Q: What does DFT (r2SCAN) give for Co₄PtNi(110) [Pmm2] (slab thickness = 8.2 Å)?
A: The E_vac − EF is 5.03 eV.

Task: estimate the hybrid DFT (HSE06) result for the (110) surface of Ba2SrMg [P4mm] (12.0 Å film).
Answer: E_vac − EF 2.50 eV